{"formula": "Si(100)-(2×1):H with one H per dimer atom versus amorphous SiO₂ with 4.1 OH nm⁻²", "case": "initial uptake of bis(cyclopentadienyl)dihydridomolybdenum with no inhibitor, precursor pressure at the surface 10 Pa", "xc": "transition-state theory on r²SCAN+rVV10 (no better than guessing on published processes)", "remark": "this method missed its lab check on sticking probabilities; first steps on ideal surfaces, not a film's selectivity; one patch of a glass that a learned potential made; the limits are for a further step that takes 1 s or no time; the slab has a lower form; this approach missed its lab check on selectivity; uptake on H-terminated Si is rough; uptake on SiO2 may be too high", "log10 relative uptake rate (H-terminated Si vs. SiO₂, 150 °C, lower limit)": -17.1, "log10 relative uptake rate (H-terminated Si vs. SiO₂, 250 °C, lower limit)": -10.0, "log₁₀ of the H-terminated Si to SiO₂ uptake-rate ratio at 150 °C (upper limit)": -9.6, "log₁₀ of the H-terminated Si to SiO₂ uptake-rate ratio at 250 °C (upper limit)": -7.8}